Mn2Au3 (C2/m) was studied in DFT (r2SCAN), where its plasma frequency equals 4.83 eV, its root mean square (RMS) electron velocity on the Fermi surface equals 7.12 ×10⁵ m/s, its ρλ equals 15.7 ×10⁻¹⁶ Ω m², its ω_p,min equals 4.70 eV, its ω_p,max equals 5.02 eV and its product of resistivity and electron mean free path along the most favourable axis equals 14.5 ×10⁻¹⁶ Ω m².